{"compound": "trigonal ScZr2Ru3", "space_group": "P-3m1", "method": "r²SCAN", "formation energy per atom [eV/atom]": -0.73}
{"compound": "tetragonal YNi2Sn2", "space_group": "I4/mmm", "method": "r²SCAN", "formation energy per atom [eV/atom]": -0.44}
{"compound": "hexagonal TiNiP", "space_group": "P-62m", "method": "r²SCAN", "formation energy per atom [eV/atom]": -1.09}
{"compound": "rhombohedral LiPaNS", "space_group": "R-3m", "method": "r²SCAN", "formation energy per atom [eV/atom]": -1.85}
{"compound": "orthorhombic SrSn4Se5", "space_group": "Immm", "method": "r2SCAN+rVV10", "formation energy per atom [eV/atom]": -0.81}
{"compound": "hexagonal Hf2NbB6", "space_group": "P6/mmm", "method": "r²SCAN", "formation energy per atom [eV/atom]": -0.96}
{"compound": "monoclinic Rb3TaBr2F6", "space_group": "C2/m", "method": "r²SCAN", "formation energy per atom [eV/atom]": -2.95}
{"compound": "tetragonal Ta2NbGa", "space_group": "P4/mmm", "method": "r²SCAN", "formation energy per atom [eV/atom]": -0.19}
{"compound": "hexagonal Sc3PdAuIn3", "space_group": "P-6", "method": "r²SCAN", "formation energy per atom [eV/atom]": -0.74}
{"compound": "tetragonal K5PtO2Te", "space_group": "P4/mmm", "method": "r2SCAN+rVV10", "formation energy per atom [eV/atom]": -1.18}
{"compound": "Ca6Pb2N", "space_group": "Fm-3m", "method": "r²SCAN", "formation energy per atom [eV/atom]": -0.84}
{"compound": "tetragonal Y2Ru5GeSi2", "space_group": "P4/mbm", "method": "r²SCAN", "formation energy per atom [eV/atom]": -0.67}
{"compound": "hexagonal SrLa2Ag6", "space_group": "P6/mmm", "method": "r²SCAN", "formation energy per atom [eV/atom]": -0.27}
{"compound": "V3GaN", "space_group": "Pm-3m", "method": "r²SCAN", "formation energy per atom [eV/atom]": -0.70}
{"compound": "orthorhombic Y2Ag3Au2", "space_group": "Cmmm", "method": "r²SCAN", "formation energy per atom [eV/atom]": -0.47}
{"compound": "monoclinic CsIn2VCl6", "space_group": "P2_1/c", "method": "r2SCAN+U+rVV10", "formation energy per atom [eV/atom]": -1.45}
{"compound": "monoclinic Th3Bi2N2", "space_group": "C2/m", "method": "r2SCAN+rVV10", "formation energy per atom [eV/atom]": -1.51}
{"compound": "trigonal Mg2Zr3TiC2", "space_group": "P3m1", "method": "r²SCAN", "formation energy per atom [eV/atom]": -0.51}
{"compound": "BaAgAuGa2", "space_group": "Imm2", "method": "r²SCAN", "formation energy per atom [eV/atom]": -0.49}
{"compound": "Ag2Cd3Cl8", "space_group": "C2/m", "method": "r2SCAN+rVV10", "formation energy per atom [eV/atom]": -1.18}
{"compound": "rhombohedral CaPd2Al", "space_group": "R-3m", "method": "r²SCAN", "formation energy per atom [eV/atom]": -0.78}
{"compound": "orthorhombic NbWSi", "space_group": "Pnma", "method": "r²SCAN", "formation energy per atom [eV/atom]": -0.44}
{"compound": "rhombohedral BaPdPt2", "space_group": "R-3m", "method": "r²SCAN", "formation energy per atom [eV/atom]": -0.69}
{"compound": "monoclinic TiH2Se2", "space_group": "C2/m", "method": "r2SCAN+rVV10", "formation energy per atom [eV/atom]": -0.76}